{"formula": "clean α-Al₂O₃(0001)", "case": "surface Al atom (bonded to 3 O, and to O of the adsorbate; 0.2 Å above the adsorbate-free surface's top heavy atom; one of 3 alike) beside intact adsorbed dicobalt hexacarbonyl tert-butylacetylene, coverage 0.73 per nm²", "xc": "r2SCAN on r2SCAN+rVV10 geometries", "remark": "a bond of the surface opens", "ground-state Bader charge of Al [e]": 2.47, "Bader atomic charge q(Al) in the core-hole final state, hole charge counted [e]": 2.95, "spread of the Al 2p3/2 initial-state shifts across like atoms (highest minus lowest) [eV]": 0.20}